With DD-RSH-CAM with spin-orbit coupling, we obtain for orthorhombic PtHfO4 in Cmmm, orthorhombic a calculated energy by which the lowest direct gap exceeds the band gap with the DD-RSH-CAM functional of 0.00 eV.
Calculations on cubic MgBe3Se4 in P-43m, cubic with DD-RSH-CAM with spin-orbit coupling yield a calculated energy by which the lowest direct gap exceeds the band gap with the DD-RSH-CAM functional of 0.00 eV.
With DD-RSH-CAM with spin-orbit coupling, we obtain for orthorhombic Cs2TeSe2 in Cmc21, orthorhombic a calculated energy by which the lowest direct gap exceeds the band gap with the DD-RSH-CAM functional of 0.03 eV.
With DD-RSH-CAM with spin-orbit coupling, we obtain for orthorhombic RhBO3 in Cmcm, orthorhombic a calculated energy by which the lowest direct gap exceeds the band gap with the DD-RSH-CAM functional of 0.28 eV.
Calculations on trigonal Li5MgZnAs3 in P3m1, trigonal with DD-RSH-CAM with spin-orbit coupling yield a calculated energy by which the lowest direct gap exceeds the band gap with the DD-RSH-CAM functional of 0.25 eV.
Calculations on orthorhombic ZnGa2GeN4 in Pmn21, orthorhombic with DD-RSH-CAM with spin-orbit coupling yield a calculated energy by which the lowest direct gap exceeds the band gap with the DD-RSH-CAM functional of 0.00 eV.
Calculations on orthorhombic K2(NO3)(N3) in Pmc21, orthorhombic with DD-RSH-CAM yield a calculated energy by which the lowest direct gap exceeds the band gap with the DD-RSH-CAM functional of 0.15 eV.
With DD-RSH-CAM with spin-orbit coupling, we obtain for rhombohedral YBiAl2O6 in R3, rhombohedral a calculated energy by which the lowest direct gap exceeds the band gap with the DD-RSH-CAM functional of 0.07 eV.
Calculations on WSi2N4 in P63/mmc with DD-RSH-CAM with spin-orbit coupling yield a calculated energy by which the lowest direct gap exceeds the band gap with the DD-RSH-CAM functional of 0.10 eV.
Calculations on orthorhombic MgAl2O4 in Imma, orthorhombic with DD-RSH-CAM yield a calculated energy by which the lowest direct gap exceeds the band gap with the DD-RSH-CAM functional of 0.00 eV.
With DD-RSH-CAM, we obtain for orthorhombic BeSiO3 in Aem2, orthorhombic a calculated energy by which the lowest direct gap exceeds the band gap with the DD-RSH-CAM functional of 0.18 eV.
With DD-RSH-CAM with spin-orbit coupling, we obtain for orthorhombic HgV2O6 in Pbca, orthorhombic a calculated energy by which the lowest direct gap exceeds the band gap with the DD-RSH-CAM functional of 0.01 eV.
With DD-RSH-CAM with spin-orbit coupling, we obtain for rhombohedral LaSn6Ru3IrTe6 in R-3, rhombohedral a calculated energy by which the lowest direct gap exceeds the band gap with the DD-RSH-CAM functional of 0.52 eV.
With DD-RSH-CAM with spin-orbit coupling, we obtain for trigonal LiAl3GeSb2 in P3m1, trigonal a calculated energy by which the lowest direct gap exceeds the band gap with the DD-RSH-CAM functional of 0.68 eV.
Calculations on α-AlF3 in R-3c, rhombohedral with DD-RSH-CAM yield a calculated energy by which the lowest direct gap exceeds the band gap with the DD-RSH-CAM functional of 0.00 eV.
Calculations on orthorhombic Tl2SiO3 in Cmc21, orthorhombic with DD-RSH-CAM with spin-orbit coupling yield a calculated energy by which the lowest direct gap exceeds the band gap with the DD-RSH-CAM functional of 0.18 eV.
Calculations on tetragonal InAl4Sb5 in I-4, tetragonal with DD-RSH-CAM with spin-orbit coupling yield a calculated energy by which the lowest direct gap exceeds the band gap with the DD-RSH-CAM functional of 0.26 eV.
With DD-RSH-CAM with spin-orbit coupling, we obtain for cubic KBaHfTaO6 in F-43m, cubic a calculated energy by which the lowest direct gap exceeds the band gap with the DD-RSH-CAM functional of 0.00 eV.
With DD-RSH-CAM with spin-orbit coupling, we obtain for rhombohedral Pb2ZrGeO6 in R3m, rhombohedral a calculated energy by which the lowest direct gap exceeds the band gap with the DD-RSH-CAM functional of 0.00 eV.
With DD-RSH-CAM with spin-orbit coupling, we obtain for rhombohedral BeGaAsTe in R3m, rhombohedral a calculated energy by which the lowest direct gap exceeds the band gap with the DD-RSH-CAM functional of 0.00 eV.
Calculations on monoclinic LiVO3 with DD-RSH-CAM yield a calculated energy by which the lowest direct gap exceeds the band gap with the DD-RSH-CAM functional of 0.12 eV.
Calculations on Ga15P5Se11 in Cm with DD-RSH-CAM with spin-orbit coupling yield a calculated energy by which the lowest direct gap exceeds the band gap with the DD-RSH-CAM functional of 0.00 eV.
With DD-RSH-CAM, we obtain for orthorhombic LaTmSc2O6 in Pmc21, orthorhombic (remark: 4f levels left out) a calculated energy by which the lowest direct gap exceeds the band gap with the DD-RSH-CAM functional of 0.00 eV.
Calculations on tetragonal HfSiO4 in I41/amd, tetragonal with DD-RSH-CAM with spin-orbit coupling yield a calculated energy by which the lowest direct gap exceeds the band gap with the DD-RSH-CAM functional of 0.41 eV.
With DD-RSH-CAM, we obtain for zinc-blende AlP in F-43m, cubic a calculated energy by which the lowest direct gap exceeds the band gap with the DD-RSH-CAM functional of 1.87 eV.
With DD-RSH-CAM, we obtain for monoclinic KVCl6 in C2/c, monoclinic a calculated energy by which the lowest direct gap exceeds the band gap with the DD-RSH-CAM functional of 0.00 eV.
Calculations on monoclinic Ta(AsO3)(TeO3) in P21, monoclinic with DD-RSH-CAM with spin-orbit coupling yield a calculated energy by which the lowest direct gap exceeds the band gap with the DD-RSH-CAM functional of 0.05 eV.
Calculations on InGeSiP in Pmn21 with DD-RSH-CAM with spin-orbit coupling yield a calculated energy by which the lowest direct gap exceeds the band gap with the DD-RSH-CAM functional of 0.00 eV.
With DD-RSH-CAM, we obtain for wurtzite BeS in P63mc a calculated energy by which the lowest direct gap exceeds the band gap with the DD-RSH-CAM functional of 1.56 eV.
With DD-RSH-CAM with spin-orbit coupling, we obtain for tetragonal KNaCuAsO4 in I-4, tetragonal a calculated energy by which the lowest direct gap exceeds the band gap with the DD-RSH-CAM functional of 0.15 eV.
With DD-RSH-CAM with spin-orbit coupling, we obtain for tetragonal Be2GeSiN4 in I-42m, tetragonal a calculated energy by which the lowest direct gap exceeds the band gap with the DD-RSH-CAM functional of 0.00 eV.
With DD-RSH-CAM with spin-orbit coupling, we obtain for orthorhombic SnGeS2 in Pmn21, orthorhombic a calculated energy by which the lowest direct gap exceeds the band gap with the DD-RSH-CAM functional of 0.49 eV.